Simulation summary

* Cr2NbO6 in P21/c: r2SCAN+U (remark: the magnetic order is undecided) total magnetic moment per atom 0.56 μB/atom
* monoclinic Hf<sub>2</sub>ZnCaN<sub>4</sub> in P2/m: DFT (r2SCAN) total magnetic moment per atom 0.00 μB/atom
* cubic Rb<sub>2</sub>FrAs in Fm-3m: DFT (r2SCAN) total magnetic moment per atom 0.00 μB/atom
* orthorhombic MgSmBa<sub>2</sub>N<sub>3</sub> in Pnma: DFT (r2SCAN) (remark: 4f moments left out) total magnetic moment per atom 0.00 μB/atom
* LiGdHfO4 in Pnnm: r2SCAN+rVV10 (remark: the magnetic order is undecided) total magnetic moment per atom 0.00 μB/atom
* tetragonal V<sub>2</sub>MgSe<sub>4</sub> in I-4m2: r2SCAN+rVV10 total magnetic moment per atom 0.57 μB/atom
* CsLi3TiS4 in R3m: HSEsol total magnetic moment per atom 0.00 μB/atom
* orthorhombic BeLi<sub>4</sub>SiO<sub>2</sub>N<sub>2</sub> in Pmmn: DFT (r2SCAN) total magnetic moment per atom 0.00 μB/atom
* triclinic GeSiSe<sub>4</sub> in P-1: r2SCAN+rVV10 total magnetic moment per atom 0.00 μB/atom
* tetragonal Co<sub>4</sub>Fe<sub>9</sub> in I4/m: DFT (r2SCAN) total magnetic moment per atom 2.46 μB/atom
* Mn2Fe5GaN8 in I-4m2: DFT (r2SCAN) (remark: the magnetic order is undecided) total magnetic moment per atom 0.19 μB/atom
* ZrTa2O7 in P21/c: DFT (r2SCAN) total magnetic moment per atom 0.00 μB/atom